LaAg3Zn2(10-10) (space group P6_3/mmc) (d_slab = 11.8 Å) was studied in optPBE-vdW, where its density of states within about 0.2 eV of the Fermi level equals 0.497 states/eV per atom.
Within v2-sregTM, BaMgZnGa2 (space group I-4m2) is found to have a density of states within about 0.2 eV of the Fermi level of 0.444 states/eV per atom.
Within HSE06, HfTi2N2(100) (space group Immm) (d_slab = 7.7 Å) is found to have a density of states within about 0.2 eV of the Fermi level of 0.551 states/eV per atom.
A (100) film of Ta3W2Mo (~8 Å thick, indexed on the ordered crystal's axes, outermost W replaced by Nb) was studied in PBEsol, where its density of states within about 0.2 eV of the Fermi level equals 0.972 states/eV per atom.